Computed values

Calculations on Mn2K3O8 (R-3m, #166) with r2SCAN+U yield a crystal density of 2.95 g/cc, an energy relative to competing phases of 41 meV per atom and an electronic DOS g(EF) of 0.29 per eV per atom. Calculations on ullmannite-type IrBiSe with r2SCAN+rVV10 yield an enthalpy of formation of -0.33 eV/atom. With DFT-r2SCAN, we obtain for U2Os4Ir2B (I4/mmm) a highest magnetic moment on any atom of 0.87 Bohr magnetons, a magnetisation μ0M of 0.09 T, an absolute value of the spin polarization at EF of 63 % and an energy of the lowest non-ferromagnetic order relative to the ferromagnetic state of 4 meV per magnetic atom. With DD-r2SCANH with spin-orbit coupling, we obtain for Sr4OCl6 (P63mc) a theoretical band gap Eg of 7.95 eV. Calculations on Pt2TiGa (P63/mmc) with DFT-r2SCAN yield a volume of 16.0 A^3/atom. Calculations on rock-salt AgCl (Fm-3m) with evGW0 from PBE yield an evGW0 direct band gap of 4.78 eV. When it is measured, the smallest direct gap is 5.15 eV (single crystal, direct transition at zone centre). Calculations on Cs5Sc3Sb2Te10 (C2/m) with r2SCAN+D3 yield a crystal density of 5.22 g/cc and an energy relative to competing phases of 8 meV per atom. Calculations on BeLiSb (P6_3mc, #186) with r2SCANh yield an enthalpy of formation of -0.35 eV/atom. Calculations on FeTh2P2 (P6_3/mmc, #194) with r2SCAN+rVV10 (remark: the magnetic order is undecided) yield a highest magnetic moment on any atom of 1.98 Bohr magnetons, a magnetisation μ0M of 0.16 T, an absolute value of the spin polarization at EF of 35 % and an energy of the lowest non-ferromagnetic order relative to the ferromagnetic state of 2.6 meV per magnetic atom. With DFT-r2SCAN, we obtain for Co3FeHf2Si4 (P-4m2, #115) a volume of 13.2 A^3/atom. Calculations on Ac2O2Se (P-3m1, #164) with DFT-PBE yield a volume of 23.3 A^3/atom. With DFT-r2SCAN, we obtain for VSiAs (P4/nmm) a crystal density of 5.98 g/cc, a cohesive energy per atom of 4.53 eV/atom and an electronic DOS g(EF) of 0.163 per eV per atom.